First-principles data

formula & case & functional & remark & result \\
\hline
the reaction HCHO* → HCO* + H* on Rh(111) precovered with 1.9 (Cp) per nm² & 1.57 nm² cell & RPBE//rev-vdW-DF2 & - & activation energy (E_a) relative to the adsorbed reactant state 0.13 eV; E_TS − E(separately adsorbed products) 0.59 eV \\
splitting of (CH3)2NNH2* into N(CH3)2* and NH2* on the (110) face of molybdenum with preadsorbed chlorine at 8.0 × 10¹⁴ cm⁻² & slab area 1.12 × 10⁻¹⁴ cm² per cell & rev-vdW-DF2 & this method missed its lab check on clean surfaces' barriers; the layer rearranges into a higher form than its reference, and a lower one may exist; the barrier may be too high, as the path starts above the reactants' lowest state & activation energy (E_a) relative to the adsorbed reactant state 0.84 eV \\
reaction Ir(EtCp)(CO)2* → Ir(EtCp)(CO)* + CO* on Ir(111) & - & r2SCAN+rVV10//rev-vdW-DF2 & the same calculation in rev-vdW-DF2 missed its lab check; an adsorbate's ring lies on the surface, and has nearly left its metal & activation energy (E_a) relative to the adsorbed reactant state 0.17 eV \\
dehydrogenation of the ethyl ligand, Ru(C2H5)Cp(CO)2* → Ru(C2H4)Cp(CO)2* + H*, on Ru(10-15) bearing 8.9 CO per nm² & slab area 1.69 × 10⁻¹⁴ cm² per cell & RPBE//rev-vdW-DF2 & the reactant is unbound in this method, so this means little & activation energy (E_a) relative to the adsorbed reactant state 1.39 eV \\
decomposition of chemisorbed or physisorbed SiClN(CH3)2 to surface-bound SiN(CH3)2 and Cl on Co/Si-terminated CoSi2(110) & - & optB88-vdW//rev-vdW-DF2 & the same calculation in rev-vdW-DF2 missed its lab check & activation energy (E_a) relative to the adsorbed reactant state 0.38 eV \\
the reaction SiH3CH3* → SiH2CH3* + H* on Mo/Si-terminated tetragonal MoSi2(110) & - & optB88-vdW//rev-vdW-DF2 & the same calculation in rev-vdW-DF2 missed its lab check; an earlier saddle may be higher & activation energy (E_a) relative to the adsorbed reactant state 0.01 eV; saddle-point energy with respect to the gaseous reactant -1.20 eV \\